Calculated properties

Task: estimate the DFT (r2SCAN) result for Hf₃ZnN in Cmcm, #63.
Answer: shear modulus 104 GPa and Young modulus 256 GPa

Task: estimate the DFT (r2SCAN) result for a (011)-oriented surface of MgGa₃GeN₅ in C222₁, #20.
Answer: ionisation energy 5.64 eV

Task: estimate the DFT-PBEsol result for LiMgCuGa in F-43m.
Answer: shear modulus 45 GPa and Young modulus 110 GPa

Task: estimate the r2SCAN+rVV10 result for Ba4As3 in I-43d.
Answer: density ρ 5.28 g cm⁻³, formation energy with respect to competing phases 42 meV/atom, atomization energy per atom 3.91 eV atom⁻¹ and density of states at the Fermi level 1.16 per eV per atom